{"compound": "Mo2C", "space_group": "Pbcn", "system": "dissolved Ag, rich limits set by the pure elements or spontaneous vacancies, ignoring other compounds", "method": "optB86b-vdW on r²SCAN geometries", "remark": "not checked against measurements", "equilibrium activation energy for diffusion by the interstitial mechanism, relative to its most stable site (Mo-rich limit) [eV]": 4.59, "equilibrium activation energy for diffusion by the interstitial mechanism, relative to its most stable site (C-rich limit) [eV]": 4.87}